First-principles data

compound & space group & method & result \\
\hline
Na2BaSiO4 & I-42m & r2SCAN & quadrupole coupling size (Ba) 50.7 MHz; highest NQR line (Ba) 25.4 MHz; field gradient Vzz (Si) 0.32 ×10²¹ V/m²; field gradient's asymmetry (Si) 0.00; field gradient Vzz (O) 3.87 ×10²¹ V/m²; field gradient's asymmetry (O) 0.35 \\
Pd6GaSe2 & I4mm, no. 107 & r2SCAN & states at the Fermi level per eV per atom of its element (Pd 4d) 0.38; states at the Fermi level per eV per atom of its element (Ga 4s) 0.052; states at the Fermi level per eV per atom of its element (Ga 4p) 0.11; states at the Fermi level per eV per atom of its element (Se 4p) 0.60 \\